{"formula": "Si on Hf's site near the interface of HfO2 on Si(001)", "case": "interface 2 between the lower (001) face of Si and amorphous HfO2, 6.2 Å into the HfO2, 6 O nearest neighbours", "xc": "r2SCAN", "remark": "one site in one model; shallow levels aren't counted; includes a wider rearrangement of the stack", "most stable charge state over the full Si bandgap [e]": 0.00}